| Compound | System | Theory | Remark | Defect level (+1/-1) above the valence band edge of monolayer WS2 [eV] |
|---|---|---|---|---|
| near-interface hydrogen interstitial in a-HfO2/ML-WS2 | 0.4 Å into monolayer WS2 from interface 1, bonded to 1 O in charge state +1 and to 1 Hf in charge state -1 | TASK | one site in one model; one charge is only metastable; its depth differs with its charge; the same calculation in HSE06 missed its lab check | 2.18 |